Computed values

Task: estimate the r2SCAN+D3(BJ) result for NbBrCl (P3m1) (remark: doubtful: the cells may be in different spin or electronic states, so their differences needn't come from the stated change).
Answer: volume 21 Å³ per atom

Q: What does OFR2 give for ScIn$_2$AlN$_4$ (R-3m, rhombohedral) (+1.2% biaxial strain in the (0001) plane)?
A: The energy relative to the unstrained cell is 4.439 meV/atom and the mean in-plane stress, positive in tension is 5.355 GPa.

Q: What does HISS give for Fe6Al3VSi2 (Cmmm) (+1.6% uniaxial strain along [001], other dimensions held)?
A: The calculated band gap is 0.0 eV.

Task: estimate the DFT (PBEsol) result for Au2HPS4 (P1) (+2% biaxial strain in the (001) plane).
Answer: static dielectric constant 7

Q: What does DFT (r2SCAN) give for Na$_2$TiTeO$_6$ (R3, rhombohedral) (-0.8% biaxial strain in the (0001) plane)?
A: The lowest optical phonon at the zone centre (negative if imaginary) is 163.8 cm⁻¹.

Q: What does PBEsol+D3(BJ) give for YOBr (R-3m)?
A: The volume is 20 Å³ per atom.

Task: estimate the hybrid DFT (HSE06) result for Be$_2$ZnHgS$_4$ (P-42m, tetragonal) (+0.5% biaxial strain in the (001) plane).
Answer: calculated band gap 3.0 eV

Task: estimate the DFT (PBEsol) result for K2UO4 (I4/mmm).
Answer: static dielectric constant 13